amorphous HfO₂ with 6.7 OH/nm², HfCl4 adsorbed on a full inhibitor layer of 1,3-dimethylimidazol-2-ylidene (bound by IMe + H* → C5H9N2*; 0.8 per nm²), 1.19 nm² cell
functional: r2SCAN+rVV10
remark: not checked against measurements; one patch of a glass that a learned potential made
energy of molecular adsorption, with negative values meaning bound: -3.28 eV